reaction MeCpH* → (MeCp)* + H* on Al/Sc-terminated Al3Sc(111), MeCpH: 1-methylcyclopentadiene by harmonic transition-state theory on RPBE//rev-vdW-DF2 => log10 of the rate constant of the forward reaction in s⁻¹ at 200 °C 10.1, log10 of the rate constant of the forward reaction in s⁻¹ at 300 °C 10.6, log10 of the rate constant of the forward reaction in s⁻¹ at 400 °C 11.0, lg(k_rev/s⁻¹) at 300 °C, site-normalised, unit coverages 2.6, reactive sticking coefficient at 300 °C (log10) -7.6
the reaction Al(CH3CH(CH2)CH3)F* → Al(CH3CH(CH2)CH3)* + F* on Al-terminated Al3Ti(110) by harmonic transition-state theory on RPBE//rev-vdW-DF2 => log10 of the rate constant of the forward reaction in s⁻¹ at 200 °C 7.4, log10 of the rate constant of the forward reaction in s⁻¹ at 300 °C 8.4, log10 of the rate constant of the forward reaction in s⁻¹ at 400 °C 9.1, lg(k_rev/s⁻¹) at 300 °C, site-normalised, unit coverages 11.5
elementary step BH2OCH(CH2N(CH3)2)(CH3)* → BH2* + dmap* over Cu(111), dmap: 1-dimethylamino-2-propoxide by harmonic transition-state theory on optB88-vdW//rev-vdW-DF2 (remark: the same calculation in rev-vdW-DF2 missed its lab check on barriers) => log10 of the rate constant of the forward reaction in s⁻¹ at 200 °C 1.0, log10 of the rate constant of the forward reaction in s⁻¹ at 300 °C 3.1, log10 of the rate constant of the forward reaction in s⁻¹ at 400 °C 4.6, lg(k_rev/s⁻¹) at 300 °C, site-normalised, unit coverages 9.9, reactive sticking coefficient at 300 °C (log10) -8.5
reaction Ta((CH3)3CN)(N(CH3)2)3* → Ta(N(CH3)2)3* + (CH3)3CN* on Al-terminated Al3Ta(110) by harmonic transition-state theory on optB88-vdW//rev-vdW-DF2 (remark: the same calculation in rev-vdW-DF2 missed its lab check on barriers) => log10 of the rate constant of the forward reaction in s⁻¹ at 200 °C -3.0, log10 of the rate constant of the forward reaction in s⁻¹ at 300 °C -0.3, log10 of the rate constant of the forward reaction in s⁻¹ at 400 °C 1.7, lg(k_rev/s⁻¹) at 300 °C, site-normalised, unit coverages -3.0, reactive sticking coefficient at 300 °C (log10) -0.6